Calculated properties

Formula; Space group; Theory; Modulus of rigidity (G) [GPa]; Young modulus [GPa]
orthorhombic ruthenium tantalum oxide RuTaO4; Cmmm, #65; r²SCAN; 84; 226
tetragonal titanium molybdenum nitride Ti4MoN4; I4/m, #87; r²SCAN; 177; 437
CaBAsO5; P21/c; r²SCAN; 56; 142
Ti2Os3Si; P63/mmc; r²SCAN; 39; 110